| Formula | Space group | Case | Method | Remark | Result |
|---|---|---|---|---|---|
| tetragonal Zr4AgZn | P4/mmm, tetragonal | (110) surface plane, thickness t = 6.9 Å | HSE | - | calculated E_gap 0.00 eV |
| tetragonal AgCuHgGeSe4 | I-4, tetragonal | Cd_Hg, 1 out of 4 | r²SCAN | - | substitution energy E_sub -0.95 eV |
| tetragonal ScPt2Si2 | P4/nmm, tetragonal | Zr_Sc, 1 out of 8 | r²SCAN | - | a-axis length 3.898 Å; c-axis lattice parameter 10.61 Å; average distance from the dopant site to its 16 nearest neighbors 3.150 Å; volume change per atom -0.241 % |
| monoclinic MgZn5S5Se | Cm, monoclinic | v_S (q = 0) (site 4 of 5), 36-atom host supercell, chemical potentials taken from the elemental phases | GGA-PBEsol | - | E_f 3.83 eV |
| tetragonal Rh2Zn | I4/mmm, tetragonal | (001) surface plane, thickness t = 10.9 Å | r2SCAN+rVV10 | - | density of states within about 0.2 eV of the Fermi energy 1.655 states/eV per atom |
| tetragonal protactinium tetrachloride | I41/amd, tetragonal | (001) surface plane, thickness t = 7.5 Å | HISS | - | conduction band minimum below the vacuum level 3.71 eV |
| monoclinic Ba4SbI5 | C2/m, monoclinic | (100) surface plane, thickness t = 10.1 Å | HSE | - | calculated minimum direct band gap 2.155 eV |
| orthorhombic MgInBr3 | Pnma, orthorhombic | (001) surface plane, thickness t = 15.1 Å | LDA | - | ionisation energy 6.09 eV |
| RbCuCl3 | C2/c | neutral Cu vacancy (site 1 of 2), 40-atom cell, from the pure elements | PET-OMat-S (machine-learned potential) | - | E_f 1.80 eV |
| monoclinic Sb3TeSe | P2/m, monoclinic | - | GGA-PBEsol | doubtful: the cells may differ in a second way, such as a distortion that only some of them made, so their differences needn't come from the stated change | enthalpy of mixing ΔH_mix from the R-3m end members Sb3Te2 and Sb3Se2 7.492 meV per atom |
| Chevrel-phase SrMo6Se8 | - | Cr_Mo, 1 out of 12 | r²SCAN | - | substitution energy E_sub 0.64 eV |
| monoclinic TaSn3Te4S2Se2 | Pm, monoclinic | - | r2SCAN+rVV10 | - | average distance from S to the nearest atom 2.524 Å; average distance from Te to the nearest atom 2.850 Å |